Calculated properties

amorphous Y2O3, reaction Y-O + HCl → Y-Cl + H-O of one molecule with one Y-O bond, at one 2.32 Å bond picked for a low transition state, with the attacked Y bonded to 6 O, and the leaving O to 3 Y at angles of 96° and 131° to the bond, before the molecule comes; r2SCAN+rVV10 (remark: a learned potential made the glass); Bader charge of the attacked Y: 2.19 e; Bader charge of the leaving O: -1.45 e